DFT results

HSE06-D3(BJ)//r2SCAN+rVV10 run on amorphous SiO2 film surface with an areal OH density of 4.1/nm², reaction O-H* + Ru(chd)(CO)3 → O-Ru(CO)3(chd·H)* (Ru(chd)(CO)3 = tricarbonyl(1,3-cyclohexadiene)ruthenium) at a full inhibitor layer of butylphosphonic acid (bound by BuPO3H2 + OH* → PC4H10O3* + H2O; 3.4 per nm²), less one molecule per cell,, in-plane cell area 1.45 nm² (remark: not checked against measurements; one patch of a glass that a learned potential made; the slab has a lower form) finished: transition-state energy (relative to the separated reactants) = 1.95 eV, activation barrier (from the adsorbed state) = 2.81 eV, shift of the transition-state energy by the inhibitor (inhibited less uninhibited surface, each at its best site) = 2.09 eV, reaction energy (from the separated reactants to the adsorbed products) = 0.69 eV
rev-vdW-DF2//r2SCAN+rVV10 run on Ru(0001) (clean surface), reaction [C4H9S]* + Ti(NMe2)4 → NMe2* + [C4H9S]Ti(NMe2)3 (Ti(NMe2)4 = tetrakis(dimethylamido)titanium) at a full inhibitor layer of butanethiol (bound by BuSH → C4H9S* + ½ H2; 5.7 per nm²), in-plane cell area 1.57 nm² (remark: not checked against measurements; a structure isn't fully relaxed; a surface atom is drawn up, over an unknown barrier; an inhibitor lifts off the surface, over an unknown barrier; from a constrained structure, not a true saddle; its electronic state is in doubt) finished: transition-state energy (relative to the separated reactants) = 6.64 eV, activation barrier (from the adsorbed state) = 7.16 eV
HSE06-D3(BJ)//r2SCAN+rVV10 run on amorphous Al2O3 film surface with an areal OH density of 7.2/nm², reaction O-H* + MoCp2H2 → O-MoH2(C5H5)* + CpH (MoCp2H2 = bis(cyclopentadienyl)dihydridomolybdenum) at a full inhibitor layer of bis(dimethylamino)dimethylsilane (bound by SiMe2(NMe2)2 + H* → SiC4H12N* + C2H7N; 1.8 per nm²), less one molecule per cell,, in-plane cell area 1.11 nm² (remark: not checked against measurements; one patch of a glass that a learned potential made; the slab has a lower form) finished: transition-state energy (relative to the separated reactants) = 1.03 eV, activation barrier (from the adsorbed state) = 2.28 eV, shift of the transition-state energy by the inhibitor (inhibited less uninhibited surface, each at its best site) = 0.38 eV, reaction energy (from the separated reactants to the adsorbed products) = 0.44 eV, reaction energy (from the separated reactants to the separated products) = 0.78 eV
r2SCAN+rVV10 run on amorphous SiN:H containing 20 at.% hydrogen (modeled as Si44N62H26), reaction Si-H + CH3OH → Si-OCH3 + H2 of one molecule with one Si-H bond, attack at Si bearing 1 H and 3 N, leaving H attached to 1 Si, at one 1.48 Å bond selected for a low-energy TS (remark: barely checked against measurements; the glass is a bond-switching model; probably about 0.2 eV too low, to judge by coupled cluster on molecules) finished: transition-state energy (relative to the free gas and the empty glass) = 0.66 eV, activation barrier (from the molecule's lowest state beside the bond) = 1.52 eV
r2SCAN+rVV10 run on amorphous HfO2 film surface with an areal OH density of 6.7/nm², reaction O-H* + Hf(MeCp)2Me2 → O-Hf(MeCp)Me2* + MeCpH (Hf(MeCp)2Me2 = dimethylbis(methylcyclopentadienyl)hafnium) at a full inhibitor layer of acetic acid (bound by AcOH + OH* → C2H3O2* + H2O; 6.7 per nm²), less one molecule per cell,, in-plane cell area 1.19 nm² (remark: not checked against measurements; a higher saddle may lie on the way; a surface atom is drawn up, over an unknown barrier; from a constrained structure, not a true saddle; one patch of a glass that a learned potential made; the true top may be higher) finished: transition-state energy (relative to the separated reactants) = 1.56 eV, activation barrier (from the adsorbed state) = 2.37 eV, shift of the transition-state energy by the inhibitor (inhibited less uninhibited surface, each at its best site) = 1.61 eV
ωB97M-V//r2SCAN+rVV10 run on a-Si3N4 surface bearing 4.3 NH2 groups and 4.3 NH groups per nm², reaction N-H* + Ru(EtCp)(NC4H4) → N-Ru(EtCp)* + pyrrole (Ru(EtCp)(NC4H4) = (ethylcyclopentadienyl)(pyrrolyl)ruthenium) at a full inhibitor layer of acetylacetone (enol) (bound by Hacac + NH2* → C5H7O2* + NH3; 3.4 per nm²), in-plane cell area 1.16 nm² (remark: not checked against measurements; from a constrained structure, not a true saddle; its edge-sharing tetrahedra may be unusually reactive; one patch of a glass that a learned potential made; the slab has a lower form) finished: transition-state energy (relative to the separated reactants) = 5.27 eV, activation barrier (from the adsorbed state) = 6.10 eV, shift of the transition-state energy by the inhibitor (inhibited less uninhibited surface, each at its best site) = 4.78 eV
optB88-vdW//r2SCAN+rVV10 run on Cu(111) (clean surface), reaction [C6H13S]* + Ru(tmm)(CO)3 → [C6H13S]Ru(tmm)(CO)2* + CO (Ru(tmm)(CO)3 = tricarbonyl(trimethylenemethane)ruthenium) at a full inhibitor layer of hexanethiol (bound by HexSH → C6H13S* + ½ H2; 6.1 per nm²), less one molecule per cell,, in-plane cell area 1.48 nm² (remark: not checked against measurements; a structure isn't fully relaxed; from a constrained structure, not a true saddle) finished: transition-state energy (relative to the separated reactants) = 2.81 eV, activation barrier (from the adsorbed state) = 3.56 eV
optB88-vdW//r2SCAN+rVV10 run on W(110) (clean surface), reaction MoOF4 → MoF4* + O* at a full inhibitor layer of butanethiol (bound by BuSH → C4H9* + S* + ½ H2; 2.7 per nm²), in-plane cell area 1.48 nm² (remark: not checked against measurements; an unconfirmed saddle; the inhibitors move aside, over an unknown barrier) finished: transition-state energy (relative to the separated reactants) = -1.95 eV, activation barrier (from the adsorbed state) = 0.67 eV, shift of the transition-state energy by the inhibitor (inhibited less uninhibited surface, each at its best site) = 1.69 eV
rev-vdW-DF2//r2SCAN+rVV10 run on bare TiN(100), reaction Mo(cht)(CO)3 → C10H7MoO3* + H* (by C-H scission, on the surface's metal atoms; Mo(cht)(CO)3 = tricarbonyl(cycloheptatriene)molybdenum) at a full inhibitor layer of butylphosphonic acid (bound by BuPO3H2 → PC4H10O3* + ½ H2; 5.6 per nm²), 1.78 nm² cell (remark: not checked against measurements; a surface atom is drawn up, over an unknown barrier; from a constrained structure, not a true saddle; its electronic state is in doubt) finished: transition-state energy (relative to the separated reactants) = 9.75 eV, activation barrier (from the adsorbed state) = 10.13 eV, shift of the transition-state energy by the inhibitor (inhibited less uninhibited surface, each at its best site) = 9.91 eV
r2SCAN+rVV10 run on glassy ZrO2, reaction Zr-O + NH3 → Zr-NH2 + H-O of one molecule with one Zr-O bond, at one 2.18 Å bond picked for a low product, with the attacked Zr bonded to 6 O, and the leaving O to 4 Zr at angles of 100°, 103° and 106° to the bond (remark: barely checked against measurements; a learned potential made the glass; other bonds change too; probably about 0.2 eV too low, to judge by coupled cluster on molecules; the search is unsure in glasses with a metal; the attacked bond doesn't fully break) finished: transition-state energy (relative to the free gas and the empty glass) = 1.61 eV, activation barrier (from the molecule's lowest state beside the bond) = 1.75 eV
r2SCAN+rVV10 run on hydrogenated a-SiCN containing 39 atom % H (Si36N22C28H54 supercell), reaction Si-CH3 + H2O → Si-OH + CH4 of one molecule with one Si-CH3 bond, scission of one 1.87 Å bond chosen for its low-lying transition state, with 2 N and 2 C around the attacked silicon and 3 H and 1 Si around the leaving carbon, whose other bonds lie 109°, 110° and 114° from it (remark: barely checked against measurements; the glass is a bond-switching model; probably about 0.2 eV too low, to judge by coupled cluster on molecules) finished: transition-state energy (relative to the free gas and the empty glass) = 1.33 eV, activation barrier (from the molecule's lowest state beside the bond) = 1.91 eV
rev-vdW-DF2//r2SCAN+rVV10 run on fluorinated wurtzite ZnO(10-10), with 11.9 F per nm², ligand transfer F* + NbCl5 → Cl* + NbFCl4, which hands Cl to a top Zn atom (originally bonded to 4 F and 1 O), 1.34 nm² cell (remark: r2SCAN+rVV10 missed its lab check on barriers; a higher saddle may lie on the way; a lower path may exist; much of the barrier may be the way back from a partly reacted state; the surface is metastable, as it has a lower form) finished: transition-state energy (relative to the separated reactants) = -1.13 eV, reverse barrier (from the adsorbed products) = 0.36 eV, overall barrier (largest rise from any state to a later one, desorption included) = 0.75 eV